Crystal	Space group	Method	Remark	Energy of formation [eV per atom]
CrFe2Ru	#119	BEEF-vdW	doubtful: it includes the strain energy of another functional's geometry	0.17
SrRh2S6	#162	BLYP	doubtful: it includes the strain energy of another functional's geometry	-0.53
Nb3Ir3Ge2Si	#189	DFT (r2SCAN)	-	-0.63
La2PdZnAs2O2	P-4m2	DFT-PBEsol	-	-1.90
ScAu2O4	I41/a	MACE-MPA-0 (machine-learned potential)	-	-1.36
CdSbP	#5	DFT (LDA)	-	0.01
V4SnC2Se	#187	LAK	doubtful: it includes the strain energy of another functional's geometry	-0.41
Pt5CdSi	P4/mmm	optB88-vdW	-	-0.37